Computed values

According to r2SCAN, In₂Ti₂Nb₂N₃ in R3̄m has a volume of 13.7 Å³ per atom. At the r2SCAN+rVV10 level, La₉C₅₆ in C2/m shows a rigidity modulus of 75 GPa and a Young's modulus E of 185 GPa. At the r2SCAN level, V3ON3 in I-4 shows an E_f of -1.42 eV/atom. According to r2SCAN, SrSi₄O₉ in Pbcm has a density of 2.92 g/cm³, a decomposition energy (negative if stable) of 40 meV/atom and an E_coh per atom of 6.36 eV/atom. At the r2SCAN level, Ba₂YAgO₃Te in P4/nmm shows a total magnetic moment per atom of 0.00 μ_B/atom. According to r2SCAN, chalcopyrite CuInS₂ has a total magnetic moment per atom of 0.00 μ_B/atom. According to r2SCAN, Ag₂CuGaS₄ in I4̄2m has an E_f of -0.34 eV/atom. According to r2SCAN, Ti₃Mo₂Si₃C in P6₃/mcm has a rigidity modulus of 132 GPa and a Young's modulus E of 326 GPa.